Simulation summary

| compound | space group | functional | result | experimental value |
|---|---|---|---|---|
| BaSi5 | Imma | r2SCAN+rVV10 | density 3.72 g/cm³; energy above the lowest-energy combination of other phases 116 meV atom⁻¹; cohesive energy Ec 4.50 eV per atom; DOS at EF 0.25 per eV per atom | - |
| GeOsS | Pmn21 | r2SCAN | density 10.16 g/cm³; energy above the lowest-energy combination of other phases -34 meV atom⁻¹; cohesive energy Ec 5.30 eV per atom | - |
| Na2Ca2I3Br3 | #146 | BEEF-vdW | density 3.37 g/cm³ | - |
| tungsten dichloride dioxide | #9 | r2SCAN+D4 | density 4.56 g/cm³; energy above the lowest-energy combination of other phases -22 meV atom⁻¹ | WO2Cl2 (orthorhombic): density 4.67 g/cm³ (298 K) |
| NdTiO2N | Pnma | r2SCAN | density 6.63 g/cm³ | - |
| CaRuRhP2 | P4/nmm | PBE | density 6.30 g/cm³; cohesive energy Ec 5.21 eV per atom; DOS at EF 0.69 per eV per atom | - |
| BaCuTeF | P4/nmm | r2SCAN+rVV10 | density 6.40 g/cm³; energy above the lowest-energy combination of other phases -30 meV atom⁻¹; cohesive energy Ec 4.60 eV per atom | - |
| SrAl2C2 | #164 | r2SCAN+rVV10 | density 3.92 g/cm³; energy above the lowest-energy combination of other phases -28 meV atom⁻¹; cohesive energy Ec 5.22 eV per atom | - |
| PbPtSe | R3 | r2SCAN | density 12.02 g/cm³; energy above the lowest-energy combination of other phases 28 meV atom⁻¹; cohesive energy Ec 4.13 eV per atom; DOS at EF 0.06 per eV per atom | - |
| LaCoGe2 | #63 | r2SCAN | density 7.42 g/cm³; DOS at EF 0.51 per eV per atom | - |
| Sn2AsBr | #166 | r2SCAN+rVV10 | density 5.75 g/cm³; energy above the lowest-energy combination of other phases 89 meV atom⁻¹; cohesive energy Ec 3.14 eV per atom; DOS at EF 0.08 per eV per atom | - |
| GeIr2Se3 | #4 | r2SCAN+rVV10 | density 10.81 g/cm³; energy above the lowest-energy combination of other phases 10 meV atom⁻¹; cohesive energy Ec 5.01 eV per atom; DOS at EF 0.03 per eV per atom | - |
| bismuth antimonide | #166 | r2SCAN+rVV10 | density 8.27 g/cm³; energy above the lowest-energy combination of other phases 28 meV atom⁻¹; cohesive energy Ec 2.66 eV per atom; DOS at EF 0.08 per eV per atom | density 8.392 g/cm³ (284.15 K, specific gravity of Bi-Sb alloy) |
| sodium metaborate | #167 | r2SCAN | density 1.57 g/cm³; energy above the lowest-energy combination of other phases 98 meV atom⁻¹; cohesive energy Ec 5.57 eV per atom | NaBO2 (hexagonal, R-3c): density 2.464 g/cm³ |
| IrAsS | Pca21 | r2SCAN | density 10.13 g/cm³; cohesive energy Ec 5.02 eV per atom | IrAsS (pyrite-type derivative): density 10.23 g/cm³ (298 K, X-ray density) |
| RuMo2Se4 | P-1 | r2SCAN | density 6.64 g/cm³; energy above the lowest-energy combination of other phases -33 meV atom⁻¹; cohesive energy Ec 4.63 eV per atom | - |
| Bi12SnO20 | #197 | r2SCAN | density 9.06 g/cm³; energy above the lowest-energy combination of other phases 16 meV atom⁻¹; cohesive energy Ec 3.98 eV per atom | - |
| LaCu4PO | #164 | r2SCAN+rVV10 | density 7.33 g/cm³; energy above the lowest-energy combination of other phases 36 meV atom⁻¹; cohesive energy Ec 4.99 eV per atom; DOS at EF 0.29 per eV per atom | - |
| LaRu3Si2 | P6/mmm | r2SCAN | density 8.27 g/cm³; energy above the lowest-energy combination of other phases 94 meV atom⁻¹; cohesive energy Ec 6.05 eV per atom; DOS at EF 0.26 per eV per atom | - |
| LuPtSi | F-43m | r2SCAN | density 10.86 g/cm³; cohesive energy Ec 5.86 eV per atom; DOS at EF 0.866 per eV per atom | - |
| RaRh2Ge2 | #139 | r2SCAN | density 8.52 g/cm³; energy above the lowest-energy combination of other phases -118 meV atom⁻¹; cohesive energy Ec 4.77 eV per atom; DOS at EF 0.25 per eV per atom | - |
| NaSbTe2 | #166 | PBEsol | density 5.38 g/cm³ | NaSbTe2 (cubic, Fm-3m): density 5.24 g/cm³ (calculated from lattice parameters; quenched, metastable) |
| (NO2)NO2Cl2F4 | #1 | r2SCAN+D4 | density 2.06 g/cm³; energy above the lowest-energy combination of other phases 27 meV atom⁻¹ | - |
| IrSbS | Pca21 | r2SCAN | density 10.25 g/cm³; energy above the lowest-energy combination of other phases -107 meV atom⁻¹; cohesive energy Ec 4.77 eV per atom | IrSbS (pyrite type, P213): density 10.45 g/cm³ (298 K, ordered, X-ray density) |